DFT results

derived from G0W0@r²SCAN predicts that MgCd3Se4 [I-42m] (start: r²SCAN) has a calculated absolute difference between the G0W0 band gap and 2.3 eV of 0.03 eV.

derived from G0W0@r²SCAN predicts that Cd3Sr2O5 [R3m] (start: r²SCAN) has a calculated absolute difference between the G0W0 band gap and 2.3 eV of 0.14 eV.

derived from G0W0@r²SCAN predicts that Cd2SrO3 [R3m] (start: r²SCAN) has a calculated absolute difference between the G0W0 band gap and 2.3 eV of 0.18 eV.

derived from G0W0@r²SCAN predicts that Ag2BaSe2 [P-3m1] (start: r²SCAN) has a calculated absolute difference between the G0W0 band gap and 2.3 eV of 0.59 eV.